According to rev-vdW-DF2, the reaction NbH(Cp)* → NbH* + (Cp)* on Si-terminated NbSi2(10-12) (remark: this method missed its lab check; no saddle, and the path may rise further) has an energy barrier of the proposed pathway from the adsorbed reactant of 2.57 eV.
At the optB88-vdW//rev-vdW-DF2 level, the reaction Ru(dmpd)* → Ru* + dmpd* on Ru(10-11) (dmpd: 2,4-dimethylpentadienyl) (remark: the same calculation in rev-vdW-DF2 missed its lab check; no saddle, as the path falls straight to the products) shows an energy barrier of the proposed pathway from the adsorbed reactant of 0.47 eV.
At the optB88-vdW//rev-vdW-DF2 level, AlHCl₂* → AlHCl* + Cl* on Mo(110) (remark: the same calculation in rev-vdW-DF2 missed its lab check; no saddle was found on the path) shows an energy barrier of the proposed pathway from the adsorbed reactant of 0.00 eV and a peak energy of the proposed reaction pathway with respect to the gaseous reactant of -2.54 eV.
According to rev-vdW-DF2, the TaN(10-11) surface reaction Ta(NH₂)Cl₃* → Ta(NH₂)Cl₂* + Cl* (ε phase, N-terminated slab) (remark: this method missed its lab check; no saddle was found on the path) has an energy barrier of the proposed pathway from the adsorbed reactant of 0.00 eV.
According to rev-vdW-DF2, Ni(PF₃)₄* decomposition to Ni(PF₃)₃* + PF₃* on an Ni-terminated δ-Ni₂Si(100) slab with axes labelled so that b < a < c (remark: this method missed its lab check; the barrier may be too low, as DFT didn't follow the whole path; no saddle, as the path falls straight to the products; a reactant or product has no intact minimum; the top lies below the separated reactants or products) has an energy barrier of the proposed pathway from the adsorbed reactant of -0.02 eV and a peak energy of the proposed reaction pathway with respect to the gaseous reactant of -0.59 eV.
At the RPBE//rev-vdW-DF2 level, CHOH* → COH* + H* on Co(0001) (remark: no saddle was found on the path) shows an energy barrier of the proposed pathway from the adsorbed reactant of 0.16 eV.
According to r²SCAN+rVV10//rev-vdW-DF2, scission of surface-bound Al(CH₃)₃ into surface-bound Al(CH₃)₂ and CH₃ on Ni(111) (remark: the same calculation in rev-vdW-DF2 missed its lab check; it probably has a faster way to split; no saddle, as the path falls straight to the products; the top lies below the separated reactants or products) has an energy barrier of the proposed pathway from the adsorbed reactant of -0.07 eV and a peak energy of the proposed reaction pathway with respect to the gaseous reactant of -1.79 eV.
At the r²SCAN+rVV10//rev-vdW-DF2 level, the elementary step Ni(CH₃CH(CH₃)NCHCNCH(CH₃)CH₃)_ad → Ni_ad + CH₃CH(CH₃)NCHCNCH(CH₃)CH₃_ad on silicon-terminated NiSi₂(111) (remark: the same calculation in rev-vdW-DF2 missed its lab check; no saddle, as the path falls straight to the products) shows an energy barrier of the proposed pathway from the adsorbed reactant of 0.44 eV.